| Formula | Symmetry | System | Method | Remark | Result |
|---|---|---|---|---|---|
| the gas-phase dissociative ionization e⁻ + HfO → Hf⁺ + O + 2 e⁻ | - | - | r2SCAN-D4//ωB97X-D3(BJ) | not checked against measurements; includes a large, rough spin-orbit shift; an atom's spin-orbit lowering may be too small | minimum energy thermochemically required for the reaction at 0 K 14.78 eV |
| [Mg(C2H6O7P2)(H2O)4] dissolved in water | - | octahedral, singlet, ligand bound by 2 phosphoryl O, protonated at alcohol O and phosphoryl O ×2; ligand, in any protonation state: 1-hydroxyethane-1,1-diphosphonate | B3LYP-D4/C-PCM with no outer waters | - | largest harmonic vibrational wave number ν̃ 3841 cm^-1 |
| low-density amorphous InGaZnO4 (5.24 g/cm³) | - | Ga atom (neighbours O at 1.82, 1.87, 1.89 and 1.90 Å; nearest metal Zn at 2.88 Å; 5.29 Å from the defect) at an O vacancy holding one H (charge 0; as H on metal; the missing O was bonded to 2 Ga and 2 Zn; nearest metals Ga at 1.7 Å, Zn at 2.5 Å, Ga at 2.9 Å, In at 3.3 Å and Zn at 3.5 Å) | LAK on r2SCAN geometries | a learned potential made the glass; this form is never the stable one in HSE06 | s-like net spin within the atom's PAW radius 0.002 electrons; n_p↑ − n_p↓ within the atomic PAW sphere 0.002 electrons; d contribution to the atomic spin moment inside the PAW sphere 0.002 electrons |
| beta-Si3N4 | #176 | nitrogen self-interstitial, charge -3, atom: Si with 4 N at 1.64 to 1.77 Å, 5.2 Å from the defect | r2SCAN | - | net Bader charge on Si in the ground state 3.07 e; Bader charge difference Δq of Si (defective minus pristine crystal) -0.01 e |
| initially bare Pt(111), after adsorbing 1.2 Br per nm² | - | 0.80 nm² cell | rev-vdW-DF2//r2SCAN+rVV10 | r2SCAN+rVV10 missed its lab check on level shifts; r2SCAN+rVV10's magnetism here may be an artefact | φ 5.53 eV; work function shift with respect to the unmodified surface -0.40 eV |
| amorphous In-Ga-Zn oxide (In:Ga:Zn = 2:1:2) | - | O atom (bonded to 3 In and 1 Zn at 2.03 to 2.27 Å), defect-free, quenched sample 4 | HSE06 on r2SCAN geometries | such values missed their lab check; a learned potential made the glass | ¹⁷O NMR quadrupolar coupling parameter C_Q -3.31 MHz |
| the gas-phase dissociative ionization e⁻ + PbOCl2 → PbCl2 + O⁺ + 2 e⁻ | - | - | r2SCAN-D4//ωB97X-D3(BJ) | not checked against measurements | minimum energy thermochemically required for the reaction at 0 K 14.77 eV |
| Mo(110) with 0.9 F per nm² on its terrace | - | etch step *MoF2 + *F → MoF3(g) (the Mo is an adatom, and takes F from the terrace), 1.12 nm² cell | RPBE//r2SCAN+rVV10 | not checked against measurements; a structure isn't fully relaxed; its electronic state is in doubt; the open-shell product is less sure | desorption energy of the product molecule 2.53 eV |
| gaseous Zn(MeCp)⁺ | - | singlet, cation of: (methylcyclopentadienyl)zinc | r2SCAN-D4//ωB97X-D3(BJ) | - | electronic energy of the triplet state with respect to the singlet state 0.04 eV |
| AlN | - | defect pair of germanium incorporated on the aluminum sublattice and hydrogen at an interstitial site, in its lowest form at each charge | r2SCAN | not checked against measurements | relaxation volume of the defect with charge 0 4.0 Å^3; slope of the defect formation energy versus biaxial strain in the (001) plane (tensile positive) for charge state 0 -10 meV/%; rate of change of the formation energy with uniaxial-stress tensile strain along [100], q = 0, lowest value over orientations -7 meV/%; maximum ∂E_form/∂ε over orientations, uniaxial tension along [100] with lateral relaxation, charge state 0 -2 meV/% |
| gas-phase dissociative electron attachment e⁻ + SiF3(NEtMe) → SiF2(NEtMe)⁻ + F | - | - | PBE0-D3(BJ)//ωB97X-D3(BJ) | not checked against measurements | minimum energy thermochemically required for the reaction at 0 K 5.06 eV |
| amorphous SiO2 with 4.1 OH/nm² | - | reaction [C5H15N2Si]* + Ru(tmm)(CO)3 → [C5H15N2Si]Ru(tmm)(CO)2* + CO (Ru(tmm)(CO)3 = tricarbonyl(trimethylenemethane)ruthenium) at a full inhibitor layer of tris(dimethylamino)(methyl)silane (bound by SiMe(NMe2)3 + H* → SiC5H15N2* + C2H7N; 1.4 per nm²), 1.45 nm² cell | optB88-vdW//r2SCAN+rVV10 | not checked against measurements; one patch of a glass that a learned potential made; the slab has a lower form | ΔE_r for forming the adsorbed products from the non-interacting reactants 0.36 eV; ΔE_rxn (separated reactants → separated products) 0.66 eV |